DFT results

| Formula | Space group | Case | Theory | Remark | Result |
|---|---|---|---|---|---|
| C dangling bond with three Si back bonds near the interface of SiO₂ on 4H-SiC{0001} polar faces | - | 0.8 Å into the 4H-SiC from interface 2, the C face, (000-1), of 4H-SiC against SiO2, total charge 0, reaction: C• + H2O → C-OH + H | LC-ωPBE + transition-state theory with a kT/h prefactor | one path at one site in one model; not checked against measurements | decadic logarithm of the forward rate constant in 1/s, corrected for zero-point energy, at 125 °C -17.5; decadic logarithm of the forward rate constant in 1/s, corrected for zero-point energy, at 400 °C -4.9; decadic logarithm of the ZPVE-corrected rate constant of the reverse reaction in s⁻¹ at 125 °C -1.5; decadic logarithm of the ZPVE-corrected rate constant of the reverse reaction in s⁻¹ at 400 °C 4.6 |
| amorphous InGaZnO₄ | - | O atom (bonded to 4 Zn at 1.89 to 2.00 Å), non-defective cell, melt-quench realization 1 | LAK on r2SCAN geometries | such values missed their lab check; a learned potential made the glass | ¹⁷O quadrupole coupling constant (C_Q) -2.30 MHz |
| Ru(0001), with a quarter layer of O in hcp hollows (2×2) | - | N atom (in C6H18N3Ti; bonded to 2 C and Ti, and to Ru of the surface) of the adsorbed product of the step Ti(NMe2)4 → Ti(NMe2)3* + NMe2*, coverage 0.99 per nm² | r2SCAN on r2SCAN+rVV10 geometries | the product may have lower forms | initial-state Bader charge of N (no core hole) -1.17 e; Bader charge on N in the core-hole state, including the charge of the hole -1.17 e; adsorbate's uptake of Bader electrons in response to core ionisation (overstates the charge transfer) 0.66 |
| WO₃ | P2₁/c | substitutional P on the W site | DD-RSH-CAM | - | nearest-neighbour P–O distance, charge state +3 1.48 angstrom; magnitude of the P displacement from its lattice site for defect charge +3 0.76 angstrom; nearest-neighbour P–O distance, charge state +2 1.46 angstrom; magnitude of the P displacement from its lattice site for defect charge +2 0.75 angstrom; nearest-neighbour P–O distance, charge state -1 1.49 angstrom; magnitude of the P displacement from its lattice site for defect charge -1 0.51 angstrom |
| gaseous COBr2⁻ | - | doublet, anion of: carbonyl bromide | ωB97X-D3(BJ) | - | distance between C and O 1.146 angstrom; distance from central C to ligand Br 2.407 angstrom; ∠Br–C–Br 122 deg; Br–C–O valence angle 119 deg |
| bixbyite In2O3 | Ia-3 | interstitial Al, charge +3, no free-carrier scattering, 1e20 defects/cm³ | r2SCAN + T-matrix and Boltzmann transport | this method missed its lab check on dopants that give free carriers; the defect's scattering is probably a little low | phonon thermal conductivity at 200 K 12.7 W m-1 K-1; phonon thermal conductivity at 400 K 7.03 W m-1 K-1; phonon thermal conductivity at 600 K 5.12 W m-1 K-1 |
| bare NiAl (110) substrate | - | O atom (bonded to C, and to Al of the surface) of intact adsorbed acetic acid, 1.08 nm⁻² coverage | r2SCAN ΔSCF on r2SCAN+rVV10 geometries | its lab check passed, but had no case like this; at best metastable, as a reacted form is lower | BE(O 1s) relative to the Fermi edge with single-line experimental calibration 532.77 eV |
| amorphous In-Zn mixed oxide with a molar In-to-Zn ratio of 1:3 | - | O atom (bonded to 4 Zn; 3.87 Å from the defect) at interstitial H (charge +1; as a hydroxyl; nearest metals Zn at 2.5 Å, Zn at 2.5 Å, Zn at 2.5 Å, Zn at 2.6 Å and Zn at 2.7 Å) | LAK on r2SCAN geometries | such values missed their lab check; a learned potential made the glass | ¹⁷O quadrupole coupling constant (C_Q) 3.66 MHz |
| near-interface V_O, amorphous HfO₂ on 1L WSe₂ | - | 2.0 Å into the amorphous HfO2 from interface 1, total charge 0, reaction: the O vacancy + H2 → 2 H on its cations | HISS | one path at one site in one model; the start was held apart, and is no minimum; the H2 is bound to the site; not checked against measurements | reaction energy -2.00 eV |
| Al₀.₆₇Sc₀.₃₃N in the flat-layer P6_3/mmc-type hexagonal structure (planarity imposed), 16.7% of cation sites occupied by B | - | εxx = εyy = -2% referred to the wurtzite phase's (0001) plane, one SQS realization, Al₂₄Sc₁₆B₈N₄₈ | r2SCAN | not checked against measurements | a-axis lattice parameter 3.156 angstrom; cell length c 4.929 angstrom |
| aqueous [PbF3]⁻ | - | trigonal pyramidal, singlet | B3LYP-D4/C-PCM with no outer waters | - | Pb–F bond length 2.234 angstrom |
| amorphous Ta₂O₅ with 4.7 OH/nm² | - | reaction EtOH → OEt* + H* (by O-H scission; EtOH = ethanol), supercell area 1.27 nm², p_gas = 10 Pa | transition-state theory on rev-vdW-DF2//r2SCAN+rVV10 | this method missed its lab check on sticking probabilities; a lower path may exist; one patch of a glass that a learned potential made; the product can fall back, so it assumes a further step that takes 1 s; the slab has a lower form; with estimated vibrations | log10 of the net turnover frequency in s⁻¹ at 150 °C, neglecting competing reactions -2.5; log10 of the net turnover frequency in s⁻¹ at 250 °C, neglecting competing reactions -4.6; log10 of the net turnover frequency in s⁻¹ at 350 °C, neglecting competing reactions -6.0; log10 of the net turnover frequency in s⁻¹ at 450 °C, neglecting competing reactions -7.1 |
| TaSi2 | P6222 | Mn migration by the vacancy mechanism, on Ta's site, paired with a vacancy of Ta | PBEsol on r2SCAN geometries | - | magnetic moment of Mn at the transition state 0.9 μ_B |
| Pca2_1 ZrO₂ (110) slab in vacuum (8 cation layers) | - | polar axis along c, 4 H₂O adsorbed on each surface per 37 Å² cell | one-shot HSE06 on r2SCAN+rVV10 orbitals and geometries | not checked against measurements | energy with respect to the bulk monoclinic (P21/c) phase and isolated H₂O at 0 K -78.0 meV per cation; bulk energy of the parent phase with respect to monoclinic P21/c bulk 62.4 meV per cation |
| zincite (ZnO) | - | substitutional Fe on the Zn site, charge +1, spin 5/2, about C3v symmetry, nucleus: O with 4 Zn at 1.96 to 1.98 Å, 4.95 Å from the atom with the most spin, mean of 9 alike | PBEsol on HSE06 geometries | - | isotropic ¹⁷O hyperfine constant A_iso -0.47 MHz; anisotropic ¹⁷O hyperfine coupling constant b (A∥ = a + 2b) -0.24 MHz; nuclear quadrupole coupling constant of ¹⁷O -0.32 MHz; Voronoi spin population of the atom 0.005 electrons |
| amorphous mixed oxide of indium, gallium and zinc in the atomic proportions 4:1:1 | - | O atom (bonded to 3 In and 1 Ga; to 2 In and 1 Ga without the defect; 3.63 Å from the defect) at interstitial H (charge -1; as a hydroxyl; nearest metals Ga at 2.4 Å, In at 2.6 Å, In at 2.7 Å, In at 2.8 Å and In at 3.2 Å) | r2SCAN | such values missed their lab check; a learned potential made the glass; metals trap two of the electrons, and in HSE06 such forms are almost never as stable as charge +1; includes a lasting rearrangement of the glass; the sign means little, as η is near 1 | ¹⁷O quadrupole coupling constant (C_Q) -3.58 MHz; ηQ 0.92 |
| P-substituted 2H-MoS₂ (P63/mmc, 6.25% of the S sublattice, 2.3×10²¹ dopants/cm³) | - | bulk layered material, ordered neutral dopants, lattice constants fixed at pristine r2SCAN+rVV10 values, SOC neglected | r2SCAN on r2SCAN+rVV10 geometries | not checked against measurements | Ev(doped) − Ev(undoped) for the lowest sublevel of the split edge -0.618 eV; spectral weight in the lowest-energy level arising from valence band edge splitting 14 %; doping-induced shift of the second-lowest VBM-derived level 0.302 eV; second-lowest-sublevel spectral weight of the split valence band edge Ev 82 % |
| the second intermediate in the aqueous cleavage of the Al-N bond of Al(OH)2(H2O)-NHAl(OH)2(H2O) (a cluster model of AlN) by HF2⁻ | - | 3 further explicit waters, etchant at 1 mol/L, a path on which the metal first binds the new group; at this point: with the bond whole and a new group other than water on the metal | ωB97M-V/SMD//B3LYP-D4 | - | WBI(Al–N_leaving) 0.44; intrinsic atomic orbital partial charge on the central aluminum atom 1.53 e; IAO charge on the leaving N -1.05 e |
| gaseous ZnCl(OCH2CF3)⁺ | - | doublet, cation of: chloro(2,2,2-trifluoroethoxo)zinc | ωB97X-D3(BJ) | - | charge on the Zn atom from Hirshfeld population analysis (HPA) 0.70 e; charge on the Cl atom from Hirshfeld population analysis (HPA) -0.17 e; Hirshfeld charge on the 2,2,2-trifluoroethoxo ligand 0.47 e; Zn Hirshfeld spin population 0.02; Cl Hirshfeld spin population 0.01; Hirshfeld spin population on the 2,2,2-trifluoroethoxo ligand 0.98 |
| amorphous mixed oxide of indium, gallium and zinc in the atomic proportions 2:3:1 | - | O atom (bonded to 1 In, 1 Ga and 2 Zn; 3.18 Å from the defect) at an O vacancy (charge 0; the missing O was bonded to 1 In, 1 Ga and 1 Zn; nearest metals Ga at 1.4 Å, Zn at 2.0 Å, In at 2.0 Å, In at 3.3 Å and Zn at 3.4 Å) | r2SCAN | not checked against measurements; a learned potential made the glass; with the core hole its sign may differ | initial-state O 1s core-level shift (CLS) from the mean O binding energy in the defect-free film 0.12 eV; initial-state oxygen 1s core-electron binding energy minus that of the same atom without the defect -0.04 eV |
| gas-phase reaction AlH2(MeCp) → AlH + cyclo[C(CH3)CHCH2CHCH] | - | - | PBE0-D3(BJ) | the same calculation in ωB97M-V missed its lab check on main-group barriers; the saddle lies below the separated products; a bond opens before this saddle, over an unknown barrier | enthalpy of activation at 298 K for a single step 198.4 kJ/mol; activation entropy at 298 K and 1 bar (one step) -7 J/(mol K) |
| clean (100) surface of TiN | - | reaction ZnEt2 → ZnEt* + Et* (ZnEt2 = diethylzinc), 1.16 nm² surface unit cell | rev-vdW-DF2//r2SCAN+rVV10 | not checked against measurements | ΔE, separated reactants → adsorbed products -0.25 eV |
| HfO2 | Pca21 | F migration by the vacancy mechanism, path: the lowest for long-range travel along one line, on O's site, paired with a vacancy of O, charge +3 | r2SCAN | the pair may not be bound; a rival form or path lies close; not checked against measurements | lowest principal value of the elastic dipole difference, saddle point minus orientation-averaged ground state (positive = expansive) -3.2 eV; intermediate principal value of the saddle-point elastic dipole tensor relative to the orientation-averaged ground state (positive = expansive) -0.7 eV; max. principal value of the migration dipole tensor, transition state minus orientational average of the ground state (> 0 for expansion) 9.9 eV |
| surface reaction Cu(C₂H₅)* + H* = Cu* + C₂H₆* on the (111) facet of Cu | - | - | optB88-vdW//rev-vdW-DF2 | the same calculation in rev-vdW-DF2 missed its lab check; the saddle is only one stage's, and another may be higher; DFT didn't follow the whole path | activation barrier from reactants adsorbed at infinite separation 0.72 eV |